First-principles data

According to DFT-LDA, Ti₃CN₂ in Cmcm, no. 63 has an electronic density of states near the Fermi level (within about 0.4 eV) of 0.354 states/eV per atom.